Calculated properties

| formula | symmetry | functional | remark | formation energy from the elements [eV/atom] | observed |
|---|---|---|---|---|---|
| ZnAl4As4Se | R3m | PBEsol | - | -0.5 | - |
| PtY<sub>2</sub> | Pnma, no. 62 | r²SCAN+D3(BJ)-ATM | doubtful: it includes the strain energy of another functional's geometry | -1.0 | - |
| Ga<sub>2</sub>MgTe<sub>4</sub> | I-42m, no. 121 | HSE06 | - | -0.6 | - |
| ordered Hf<sub>2.5</sub>Zr<sub>0.5</sub>N<sub>2</sub>O<sub>3</sub> | Cm, no. 8 | MACE-MPA-0 (machine-learned potential) | - | -2.9 | - |
| Mo<sub>3</sub>V<sub>8</sub> | C2/m, no. 12 | HSE06 | doubtful: it includes the strain energy of another functional's geometry | -0.1 | - |
| Na<sub>5</sub>HCl<sub>4</sub> | R-3m, no. 166 | PET-OMat-S+D3(BJ) (machine-learned potential) | - | -1.7 | - |
| Al<sub>3</sub>Cr<sub>2</sub> | P4<sub>1</sub>32, no. 213 | rev-vdW-DF2 | doubtful: it includes the strain energy of another functional's geometry | -0.1 | Cr0.4Al0.6 (alloy): formation enthalpy = -0.156 eV/atom |
| Bi<sub>2</sub>PoSe<sub>2</sub> | R3m, no. 160 | vdW-DF-C09 | - | -0.3 | - |
| InPt<sub>4</sub> | I4/m, no. 87 | LDA | doubtful: it includes the strain energy of another functional's geometry | -0.2 | - |
| Sc4BiTe3 | Pmmm | OFR2 | doubtful: it includes the strain energy of another functional's geometry | -1.1 | - |
| TiTe | Pnma | PBEsol | - | -0.7 | - |
| La3IrPt2 | C2/m | PBEsol | - | -0.9 | - |
| Mo<sub>2</sub>WTa | Imm2, no. 44 | TM | doubtful: it includes the strain energy of another functional's geometry | -0.1 | - |
| MgCu3Zn2 | P63/mmc | PET-OMat-S (machine-learned potential) | - | -0.1 | - |
| Zr4CoNiPt2 | Pm | r2SCAN | - | -0.8 | - |
| TaW4Mo | P-3m1 | PET-OMAD-S (machine-learned potential) | - | -0.1 | - |